First-principles data

Q: What does GFN1-xTB (tight binding) give for an As substitutional on Se (AsSe) (site 6 of 7) in ordered W0.75Mo0.25S0.25Se1.75 (Pm) (1 in every 14 substituted) (remark: doubtful: it relaxed to a cell whose proportions differ from the given one's by over 8%)?
A: The calculated widest DOS gap near the Fermi level EF is 0.675 eV and the calculated E_LUMO − E_HOMO is 0.000 eV.

Task: estimate the vdW-DF3-opt2 result for ordered In0.5Ga0.5S0.125Se0.875 (P1).
Answer: calculated widest DOS gap near the Fermi level EF 0.428 eV and calculated E_LUMO − E_HOMO 0.428 eV

Q: What does HSE06 give for a neutral vacancy on the O sublattice (VO) in Cd2OS (P3m1) (36 atoms per supercell)?
A: The calculated widest DOS gap near the Fermi level EF is 1.454 eV and the calculated E_LUMO − E_HOMO is 1.454 eV.

Measurements on ZnO (hexagonal, P63mc) find a band gap of 3.3 eV.
Task: estimate the r²SCAN+D3(BJ) result for zinc oxide (ZnO) (R3m).
Answer: calculated widest DOS gap near the Fermi level EF 1.211 eV and calculated E_LUMO − E_HOMO 1.211 eV